Computed values

6-cation-layer free-standing (0001) slab of hexagonal wurtzite ZnO (P63mc), zero adsorbate coverage by r²SCAN+rVV10 (remark: not checked against measurements; the relaxation didn't fully converge; it may have no barrier to the lower form; only metastable) => spacing between cation layers 1 and 2 (counted from the polarization's positive face) 2.439 Å, spacing between cation layers 2 and 3 (counted from the polarization's positive face) 2.508 Å, spacing between cation layers 3 and 4 (counted from the polarization's positive face) 2.496 Å, spacing between cation layers 4 and 5 (counted from the polarization's positive face) 2.507 Å, spacing between cation layers 5 and 6 (counted from the polarization's positive face) 2.520 Å